Computed values

Calculations on the dissociation SiH$_3$CH$_3$* → SiH$_2$CH$_3$* + H* on the mixed Ni/Si-terminated NiSi(111) surface precovered with 1.9 dmap per nm² (1.54 nm² cell, dmap: 1-dimethylamino-2-propoxide) with harmonic transition-state theory on RPBE//rev-vdW-DF2 (remark: an adsorbed state may be short-lived; the layer has a lower arrangement that the search missed; the saddle has no imaginary mode on a rigid slab; the barrier may be too low, as DFT didn't follow the whole path; the reactant is unbound in this method, so this means little) yield a log10 of the forward rate constant in s⁻¹ (200 °C) of 9.0, a log10 of the forward rate constant in s⁻¹ (300 °C) of 9.3 and a log10 of the forward rate constant in s⁻¹ (400 °C) of 9.5.

Calculations on the surface step Co(Me-amd)* → Co* + Me-amd* on the mixed Co/Si-terminated CoSi$_2$(110) surface (Me-amd: N,N'-dimethylacetamidinate) with harmonic transition-state theory on optB88-vdW//rev-vdW-DF2 (remark: the same calculation in rev-vdW-DF2 missed its lab check on barriers) yield a log10 of the forward rate constant in s⁻¹ (200 °C) of 7.7, a log10 of the forward rate constant in s⁻¹ (300 °C) of 8.6, a log10 of the forward rate constant in s⁻¹ (400 °C) of 9.2 and a log10 of the backward rate constant in s⁻¹ (300 °C, per site at unit coverages) of 4.3.

With harmonic transition-state theory on optB88-vdW//rev-vdW-DF2, we obtain for the reaction Ru(dmbd)(CO)3* → Ru(dmbd)(CO)2* + CO* on Al-terminated RuAl(100) precovered with 4.3 C2H5 per nm² (1.61 nm² cell, dmbd: 2,3-dimethylbutadiene) (remark: the same calculation in rev-vdW-DF2 missed its lab check on clean surfaces' barriers; the saddle has no imaginary mode on a rigid slab; may be too fast, as any rise to the separated fragments isn't counted) a log10 of the forward rate constant in s⁻¹ (200 °C) of -1.5, a log10 of the forward rate constant in s⁻¹ (300 °C) of 0.4, a log10 of the forward rate constant in s⁻¹ (400 °C) of 1.8 and a log10 of the reaction probability per collision from the gas (300 °C, if the layer doesn't block it) of -11.0.

With harmonic transition-state theory on rev-vdW-DF2, we obtain for dissociation of adsorbed HCOOH into adsorbed HCO and OH on Rh(111) with 1.3 cyclopentadienyl (Cp) per nm² already adsorbed (1.57 nm² cell) (remark: this method missed its lab check on clean surfaces' barriers) a log10 of the forward rate constant in s⁻¹ (200 °C) of 9.1, a log10 of the forward rate constant in s⁻¹ (300 °C) of 9.6, a log10 of the forward rate constant in s⁻¹ (400 °C) of 9.9 and a log10 of the backward rate constant in s⁻¹ (300 °C, per site at unit coverages) of 8.4.

Calculations on Zn(C$_2$H$_5$)$_2$_ads → Zn(C$_2$H$_5$)_ads + C$_2$H$_5$_ads on the Ru(0001) slab (areal density of preadsorbed C$_2$H$_5$ = 4.9 nm⁻²) (1.02 nm² cell) with harmonic transition-state theory on optB88-vdW//rev-vdW-DF2 (remark: the same calculation in rev-vdW-DF2 missed its lab check on clean surfaces' barriers; an adsorbed state may be short-lived; the layer has a lower arrangement that the search missed; the search may have missed a lower arrangement of the layer; no saddle, as the path falls straight to the products; may be too fast, as any rise to the separated fragments isn't counted) yield a log10 of the forward rate constant in s⁻¹ (200 °C) of 11.7, a log10 of the forward rate constant in s⁻¹ (300 °C) of 11.8 and a log10 of the forward rate constant in s⁻¹ (400 °C) of 11.9.

Calculations on the reaction tmeda* → CH3N(CH3)CH2CHN(CH3)CH3* + H* on Al-terminated NiAl(100) (tmeda: tetramethylethylenediamine) with harmonic transition-state theory on rev-vdW-DF2 (remark: this method missed its lab check on barriers) yield a log10 of the forward rate constant in s⁻¹ (200 °C) of 1.5, a log10 of the forward rate constant in s⁻¹ (300 °C) of 3.5, a log10 of the forward rate constant in s⁻¹ (400 °C) of 4.9, a log10 of the backward rate constant in s⁻¹ (300 °C, per site at unit coverages) of -3.4 and a log10 of the reaction probability per collision from the gas (300 °C) of -1.4.

With harmonic transition-state theory on r2SCAN+rVV10//rev-vdW-DF2, we obtain for the reaction SiHOC(CF3)(CHC(CF3)(O))* → hfac* + SiH* on Ir(100) (hfac: hexafluoroacetylacetonate) (remark: the same calculation in rev-vdW-DF2 missed its lab check on barriers) a log10 of the forward rate constant in s⁻¹ (200 °C) of 8.3, a log10 of the forward rate constant in s⁻¹ (300 °C) of 9.1, a log10 of the forward rate constant in s⁻¹ (400 °C) of 9.6 and a log10 of the backward rate constant in s⁻¹ (300 °C, per site at unit coverages) of 1.8.

With harmonic transition-state theory on optB88-vdW//rev-vdW-DF2, we obtain for the reaction Si2H6* → 2 SiH3* on Si-terminated MnP-type RhSi(011) (axes b < a < c) precovered with 12.6 Si per nm² (1.58 nm² cell) (remark: the same calculation in rev-vdW-DF2 missed its lab check on clean surfaces' barriers; the search may have missed a lower arrangement of the layer) a log10 of the forward rate constant in s⁻¹ (200 °C) of 2.7, a log10 of the forward rate constant in s⁻¹ (300 °C) of 4.2, a log10 of the forward rate constant in s⁻¹ (400 °C) of 5.4, a log10 of the backward rate constant in s⁻¹ (300 °C, per site at unit coverages) of -4.2 and a log10 of the reaction probability per collision from the gas (300 °C) of -6.4.